First-principles data

## glassy InGaZnO₄, In atom (neighbours O at 2.12, 2.17, 2.19, 2.31 and 2.63 Å; H at 1.78 Å; nearest metal Zn at 3.08 Å; 1.78 Å from the defect) at an O vacancy holding one H (charge +1; as H on metal; the missing O was bonded to 1 In, 1 Ga and 1 Zn; nearest metals In at 1.9 Å, Ga at 2.3 Å, Zn at 2.4 Å, In at 2.8 Å and In at 3.4 Å)
HSE06 on r2SCAN geometries results
remark: such values missed their lab check, which had only other elements; a learned potential made the glass
quadrupole coupling C_Q of ¹¹⁵In: -310 MHz
field-gradient asymmetry η: 0.79

## glassy In₂O₃, In atom (bonded to 6 O at 2.05 to 2.47 Å), defect-free, melt-quenched sample 1
r2SCAN with semicore states results
remark: such values missed their lab check, which had only other elements; a learned potential made the glass
quadrupole coupling C_Q of ¹¹⁵In: 229 MHz

## amorphous phase of In-Ga-Zn-O with 3:1:2 cation stoichiometry, In atom (bonded to 5 O; 3.28 Å from the defect) at interstitial H (charge -1; as H on metal; nearest metals Zn at 1.6 Å, Zn at 1.7 Å, Ga at 3.1 Å, In at 3.3 Å and In at 3.3 Å)
r²SCAN results
remark: such values missed their lab check, which had only other elements; a learned potential made the glass; usually not the lowest form at this charge
quadrupole coupling C_Q of ¹¹⁵In: -417 MHz
field-gradient asymmetry η: 0.73

## amorphous phase of In-Ga-Zn-O with 4:2:3 cation stoichiometry, In atom (bonded to 5 O; 3.86 Å from the defect) at interstitial H (charge -1; as H on metal; nearest metals In at 1.8 Å, In at 2.2 Å, Zn at 2.4 Å, In at 2.5 Å and In at 3.1 Å)
r²SCAN results
remark: such values missed their lab check, which had only other elements; a learned potential made the glass; usually not the lowest form at this charge
quadrupole coupling C_Q of ¹¹⁵In: -129 MHz
field-gradient asymmetry η: 0.56